compound, space group, system, functional, ionization energy [eV]
orthorhombic cadmium zinc selenide Cd2ZnSe3, No. 44, "(0 1 0) face, 6.3 Å film", DFT-PBEsol, 5.46
orthorhombic Au2RbAsS4, No. 23, "(1 0 0) face, 9.3 Å film", DFT-PBEsol, 5.16